{"formula": "gaseous InCl(OMe)", "case": "name: chloro(methoxo)indium", "xc": "ωB97M-V//ωB97X-D3(BJ)", "energy of the optimised cation relative to the vertically ionised molecule [eV]": -0.99, "negative-ion energy change on relaxing from the neutral's geometry [eV]": -0.60}
{"formula": "bare monoclinic HfO2(001)", "case": "etch step *HfCl + HCl(g) → *HfCl-Cl + H (on 1 O) (HCl splitting its H-Cl bond; once the site has reacted with 1 HCl), 1.06 nm² cell", "xc": "RPBE//r2SCAN+rVV10", "remark": "not checked against measurements; the surface is metastable, as it has a lower form", "E_ads of the reactant prior to reaction (more negative = stronger binding) [eV]": 0.19, "reaction energy with the separated reactants as the zero of energy [eV]": -0.16}